Calculated properties

BiLa$_2$O$_5$ (space group P2$_1$/c, No. 14) / HSE06 / calculated band gap with SOC 0.09 eV
Ti$_4$UCa$_3$O$_{12}$ (space group Pm, No. 6) / r2SCAN+U / calculated band gap with SOC 0.00 eV
PtMgGe (space group F$\bar{4}$3m, No. 216) / r²SCAN / calculated band gap with SOC 0.00 eV
ScIr3B3 (space group P63/m) / r²SCAN / calculated band gap with SOC 0.00 eV
AuPd$_2$Mg (space group Fm$\bar{3}$m, No. 225) / r²SCAN / calculated band gap with SOC 0.00 eV
AgEuRaS$_3$ (space group C2/m, No. 12) / r2SCAN+rVV10 / calculated band gap with SOC 0.00 eV
Ni$_8$Si$_2$Sb (space group C2/m, No. 12) / r²SCAN / calculated band gap with SOC 0.00 eV
SnZr$_3$ (space group Pmmn, No. 59) / r²SCAN / calculated band gap with SOC 0.00 eV; vs observed: SnZr3 (A15, Pm-3n): band gap = 0 eV (a metal, no gap)